According to transition-state theory on rev-vdW-DF2//r2SCAN+rVV10 (no better than guessing on published processes), the initial uptake of tetrakis(dimethylamido)molybdenum with no inhibitor on TiN(111) bearing a full monolayer of O on the next N sites, one third of them capped with H, vs. amorphous SiO₂ at 4.1 OH/nm² (p_precursor = 10 Pa) (remark: this method missed its lab check on sticking probabilities; first steps on ideal surfaces, not a film's selectivity; one patch of a glass that a learned potential made; the slab has a lower form; this approach missed its lab check on selectivity; uptake on SiO2 may be too high; uptake on oxidised TiN is rough) has a log₁₀ of the uptake-rate ratio of oxidized TiN to SiO₂ at 150 °C of -0.1, a log₁₀ of the uptake-rate ratio of oxidized TiN to SiO₂ at 250 °C of -1.3 and a log₁₀ of the uptake-rate ratio of oxidized TiN to SiO₂ at 350 °C of -2.3.